First-principles data

formula	symmetry	system	theory	remark	result
α-quartz SiO2(10-10) with 7.6 vicinal silanols per nm², after replacing 2.3 OH per nm² by Cl	-	1.31 nm² cell	r2SCAN+rVV10	-	average Bader charge, before surface modification, on surface Si atoms that receive 1 added Cl 3.35 e; mean atoms-in-molecules (AIM) Bader charge after the modification for surface Si having 1 added Cl in its coordination shell 3.30 e; mean Si–O back-bond length before modification, for back bonds that stay intact, surface Si bonded to 1 of the added Cl 1.620 angstrom; final mean length of surviving Si–O back bonds at surface Si coordinated by 1 added Cl 1.609 angstrom
the aqueous cleavage of the Si-O bond of Si(C2H5)(OH)2-OSiH3 (a cluster model of a low-k film or a silane's monolayer) by water (helped by H3PO4)	-	3 further explicit waters, etchant at 1 mol/L, associative path	r2SCAN-D4/SMD//B3LYP-D4	this method missed its lab check	product-complex free energy at 25 °C, referenced to the free reactants 29.6 kJ/mol
tetragonal phase of HfO2 (space group P42/nmc) with La substituting 12.5% of cation sites and charge-compensating vacancies on 3.12% of O sites, the dopants stacked in consecutive adjacent cation planes normal to the polar phase's a axis	-	stress-free, Hf28La4O62 cell	DFT-HSE06	not checked against measurements; the tetragonal cell is distorted, and is tetragonal only on average	theoretical bandgap energy (counting any defect levels) 5.86 eV
O_i near the SiO2/Si-strained Si0.75Ge0.25(001) interface	-	8.5 Å into the Si0.75Ge0.25 from interface 1, bonded to 2 Si at charge 0	DFT-HSE06	one site in one model; shallow levels aren't counted	stable charge state across the Si0.75Ge0.25 band gap 0.00 e
bare GaAs(110)	-	etch step CH3Cl(g) → CH3 (on 1 As) + Cl (on 1 Ga) (CH3Cl breaking its C-Cl bond), 1.35 nm² cell	rev-vdW-DF2//r2SCAN+rVV10	not checked against measurements	forward barrier from the adsorbed state 0.61 eV; ΔE‡ measured from the separated reactants 0.17 eV; backward barrier 1.50 eV; overall activation energy (maximum energy increase from any state to any subsequent state) 0.61 eV
h-BN	-	V_B-Si_B complex, at the measured lattice, charge -3, spin 1/2, about C1 symmetry, nucleus: N with 3 B at 1.44 to 1.47 Å, 3.27 Å from the atom with the most spin	r2SCAN on HSE06 geometries	-	CQ(¹⁴N) -0.15 MHz; integrated spin magnetization in the atom's Voronoi volume 0.033 electrons
a-InGaZnO (In:Ga:Zn = 2:1:3)	-	O atom (bonded to 2 In and 1 Zn; 3.43 Å from the defect) at an O vacancy holding two H (charge 0; as two H on metals; the missing O was bonded to 1 Ga and 3 Zn; nearest metals Zn at 1.9 Å, Zn at 2.0 Å, Zn at 2.5 Å, Ga at 3.2 Å and Zn at 3.3 Å)	DFT-r2SCAN	not checked against measurements; a learned potential made the glass; with the core hole its sign may differ	initial-state contribution to the O 1s binding energy shift from the average over O atoms in the defect-free film -0.26 eV; initial-state ΔBE(O 1s) vs. the same atom without the defect 0.23 eV
Rh(hfac)(CO)2 adsorbed on Rh(100)	-	hfac: hexafluoroacetylacetonate	r2SCAN+rVV10//rev-vdW-DF2	the same calculation in rev-vdW-DF2 missed its lab check	adsorption energy, with more negative values meaning stronger binding -5.20 eV; reaction energy of formation from solid rhodium and the gases CH4, H2O, HF and H2 10.21 eV
Al_In + H near the interface of amorphous Al2O3 on amorphous In3GaZn2O8	-	0.1 Å into the amorphous Al2O3 from interface 1	TASK	one site in one model; one charge is only metastable; the glass itself may hold the carrier; includes a wider rearrangement of the stack; involves a charge at which the stack's own anions bond to each other; the same calculation in HSE06 missed its lab check	Et − Ev (+3/+1), a-In3GaZn2O8 -0.58 eV
boundary diffusion of O in hcp Ru along the (11-23)[1-100] symmetric tilt boundary	-	-	RPBE	the same calculation in r2SCAN missed its lab check	substitutional O energy relative to the most stable O site there 0.13 eV; relative energy of interstitial O, referenced to the most stable O state there 0.00 eV
θ-Al2O3	-	V_Al-N_O complex, charge -3, spin 1/2, on the Al site with 4 O at a mean 1.77 Å and the O site with 3 Al at a mean 1.83 Å, about Cs symmetry, nucleus: Al with 4 O at 1.76 to 1.83 Å, 2.47 Å from the atom with the most spin, mean of 2 alike	DFT-HSE06	the isotropic part lacks core polarization	principal ²⁷Al hyperfine coupling of smallest magnitude -4.03 MHz; aluminum-27 A-tensor principal value ranked second by magnitude -5.89 MHz; principal ²⁷Al hyperfine coupling of largest magnitude -6.14 MHz
α-quartz GeO2	P3121	Al on Ge's site next to Y on Ge's site, charge -1, spin 1/2, about C1 symmetry, nucleus: Ge with 4 O at 1.71 to 1.75 Å, 3.58 Å from the atom with the most spin	PBEsol on HSE06 geometries	the isotropic part lacks core polarization	isotropic ⁷³Ge hyperfine constant 3.64 MHz; anisotropic ⁷³Ge hyperfine coupling constant b (A∥ = a + 2b) 0.06 MHz
non-crystalline InGaZnO4	-	Ga atom (bonded to 5 O; 3.44 Å from the defect) at an O vacancy holding one H (charge -1; as H on metal; the missing O was bonded to 1 In, 2 Ga and 1 Zn; nearest metals Ga at 1.5 Å, Zn at 1.7 Å, In at 2.4 Å, Ga at 2.5 Å and Ga at 2.9 Å)	LAK on r2SCAN geometries	such values missed their lab check; a learned potential made the glass; it may ionize in a larger cell; metals trap two of the electrons, and in HSE06 such forms are almost never as stable as charge +1; the sign means little, as η is near 1	⁷¹Ga quadrupole coupling constant (C_Q) -14.7 MHz
C vacancy (V_C) near the SiO2/4H-SiC(1-100) interface	-	5.6 Å into the 4H-SiC from interface 1, at a site bonded to 4 Si	DFT-HSE06	one site in one model	total spin magnetisation in charge state -2 0.00 Bohr magnetons; shortest Si···Si separation across the vacancy, charge state -2 2.41 angstrom
Ga-Zn-O in the amorphous phase (Ga:Zn at. ratio 5:1)	-	O atom (bonded to 3 Ga at 1.84 to 1.92 Å), defect-free, quenched sample 6	HSE06 on r2SCAN geometries	such values missed their lab check; a learned potential made the glass	¹⁷O quadrupole coupling constant (C_Q) 6.85 MHz
first intermediate in the aqueous cleavage of the Si-O bond of SiF-O at a corner of the cage Si4O6, whose other corners bear H (a cluster model of SiO2) by water (helped by H3PO4)	-	3 further explicit waters, etchant at 1 mol/L, associative path; at this point: adduct	B3LYP-D4/C-PCM	-	Si(central)–O(leaving) bond length 1.691 angstrom